With r2SCAN+rVV10, we obtain for the reaction [C3H7O]* + HfCp(NMe2)3 → NMe2* + [C3H7O]Hf(C5H5)(NMe2)2 (HfCp(NMe2)3 = (cyclopentadienyl)tris(dimethylamido)hafnium) at a full inhibitor layer of isopropanol (bound by iPrOH → C3H7O* + ½ H2; 3.4 per nm²), less one molecule per cell, on clean (111) facet of Cu (slab cell with a surface area of 1.48 nm²) a TS bond length of the reacting Hf–O pair of 2.09 Å, a TS bond length of the reacting Hf–N pair of 3.14 Å and a TS bond length of the reacting N–Cu pair of 1.97 Å.

With transition-state theory on r2SCAN+rVV10, we obtain for the reaction O-H* + GaMe3 → O-GaMe2* + CH4 (GaMe3 = trimethylgallium) at a full inhibitor layer of (dimethylamino)trimethylsilane (bound by SiMe3(NMe2) + H* → SiC3H9* + C2H7N; 2.5 per nm²), less one molecule per cell, on a-HfO2 (6.7 OH/nm²) (10 Pa gas pressure, 1.19 nm² cell) (remark: not checked against measurements; one patch of a glass that a learned potential made; with estimated vibrations) a log₁₀ of the net reaction rate per surface site (s⁻¹) at 150 °C, side reactions ignored of 4.4, a log₁₀ of the net reaction rate per surface site (s⁻¹) at 250 °C, side reactions ignored of 4.3 and a log₁₀ of the net reaction rate per surface site (s⁻¹) at 350 °C, side reactions ignored of 3.8.

Calculations on tetrakis(dimethylamido)hafnium adsorbed on a full inhibitor layer of butanethiol (bound by BuSH → C4H9S* + ½ H2; 5.3 per nm²), less one molecule per cell, on W(110) with a (2×1) overlayer of 0.5 ML O in threefold hollow sites (slab cell with a surface area of 1.70 nm²) with r2SCAN+rVV10 (remark: not checked against measurements; the reference layer relaxed to a lower form) yield a molecular ΔE_ads (negative for binding) of -0.66 eV.

With optB88-vdW//r2SCAN+rVV10, we obtain for the reaction [C6H5N]H* + MoO2(acac)2 → [C6H5N]MoO(OH)(acac)2* (MoO2(acac)2 = bis(acetylacetonato)dioxomolybdenum) at a full inhibitor layer of aniline (bound by aniline → C6H6N* + ½ H2; 4.5 per nm²) on pristine TiN(100) (slab cell with a surface area of 1.78 nm²) (remark: not checked against measurements; from a constrained structure, not a true saddle; its electronic state is in doubt) an apparent barrier (transition state vs. separated reactants) of 4.26 eV and an ETS − EIS, with the adsorbed state as initial state (IS) of 5.12 eV.

Calculations on MoCl5 adsorbed on OCH3-terminated α-cristobalite SiO2(101) (4.9 OCH3/nm²) (slab cell with a surface area of 1.63 nm²) with r2SCAN+rVV10 yield a μ_cell(after adsorption) − μ_cell(before adsorption), positive for the positive end outward of -0.71 e Å, a zero-point energy (ZPE) contribution to the adsorption energy of 0.02 eV and a harmonic adsorption entropy at 250 °C and 1 bar of -187 J/(mol K).

With transition-state theory on r2SCAN+rVV10, we obtain for bis(ethylcyclopentadienyl)ruthenium adsorbed on a full inhibitor layer of 1,3-diisopropylimidazol-2-ylidene (bound by IiPr → C9H15N2* + ½ H2; 1.9 per nm²) on clean (0001) facet of Ru (slab cell with a surface area of 1.57 nm²) (remark: not checked against measurements; with estimated vibrations) a molecular desorption activation energy from the local Arrhenius slope at 250 °C of 0.56 eV, a log10 of the pre-exponential for desorption of the adsorbed molecule without reaction, in s⁻¹, at 250 °C of 18.2, a common logarithm of k_des in s⁻¹ for the molecularly adsorbed species leaving intact at 150 °C of 11.6 and a common logarithm of k_des in s⁻¹ for the molecularly adsorbed species leaving intact at 250 °C of 12.9.

Calculations on the reaction Ru(PhEt)* + H2 → RuH(PhEt)* + H* (with that H on an atom that held the fragment) on amorphous MoO3 with 4.1 OH per nm² (a model of molybdenum's native oxide), carrying the product of Ru(PhEt)(Et-chd) → Ru(PhEt)* + Et-chd (10 Pa gas pressure, 1.46 nm² cell) with transition-state theory on optB88-vdW//r2SCAN+rVV10 (remark: not checked against measurements; a lower path may exist; a structure isn't fully relaxed; from a constrained structure, not a true saddle; includes a rearrangement of the surface; its electronic state is in doubt; one patch of a glass that a learned potential made; the precursor's own reaction is doubtful; with estimated vibrations) yield a log10[k(250 °C)/s⁻¹] for the adsorbed precursor state reacting of 5.0.

With r2SCAN+rVV10, we obtain for Mo(CO)6 adsorbed on H/Co(0001) (θ = 1 ML, fcc hollows) (slab cell with a surface area of 0.84 nm²) a μ_cell(after adsorption) − μ_cell(before adsorption), positive for the positive end outward of 0.03 e Å, an adsorption-induced work function change of -0.06 eV, a zero-point energy (ZPE) contribution to the adsorption energy of 0.01 eV and a harmonic adsorption entropy at 250 °C and 1 bar of -162 J/(mol K).

With transition-state theory on r2SCAN+rVV10, we obtain for the reaction N-H* + Ru(EtCp)2 → N-Ru(EtCp)* + EtCpH (Ru(EtCp)2 = bis(ethylcyclopentadienyl)ruthenium) at a full inhibitor layer of octylphosphonic acid (bound by OctPO3H2 + NH2* → PC8H18O3* + NH3; 4.3 per nm²), less one molecule per cell, on amorphous Si3N4 with surface densities of 4.3 NH2 and 4.3 NH per nm² (10 Pa gas pressure, 1.16 nm² cell) (remark: not checked against measurements; from a constrained structure, not a true saddle; its edge-sharing tetrahedra may be unusually reactive; one patch of a glass that a learned potential made; the reference layer relaxed to a lower form; the slab has a lower form; with estimated vibrations) a log10 of the first-order pre-exponential factor for reaction of the adsorbed species in s⁻¹ at 250 °C of 12.9 and a log10[k(250 °C)/s⁻¹] for the adsorbed precursor state reacting of -51.6.